Cl/diamond(100), coverage 11.9 Cl nm⁻², adsorbed on the clean 2×1 reconstruction with symmetric dimers, reaction Cl(g) → Cl(surface), cell area 1.01 nm² by rev-vdW-DF2//r2SCAN+rVV10 (remark: r2SCAN+rVV10 missed its lab check on metals; r2SCAN+rVV10's magnetism here may be an artefact) → avg. reaction energy, zero to current coverage -2.70 eV